tetragonal BaPb3O4 [I4mm] by mBJ → theoretical band gap 2.78 eV
tetragonal Ti3NbNi2 [P4/mmm] by BEEF-vdW → theoretical band gap 0.00 eV
monoclinic BF2 [P21/c] by HSE06+D3 → theoretical band gap 6.81 eV
tetragonal MgZr2Rh [P4mm], under an applied pressure of 6 GPa by optB88-vdW → volume 18.6 Å³ per atom